First-principles data

| Compound | Case | Functional | Computed band gap (at the transition state) [eV] |
|---|---|---|---|
| wurtzite ZnO doped with 50% Mg on the cation sites | (0001) layer under equibiaxial strain of 0%, one Zn24Mg24O48 special quasi-random cell, domain-wall-free polarity inversion through the h-BN-like layered structure | HSE06 on r2SCAN+rVV10 geometries | 4.08 |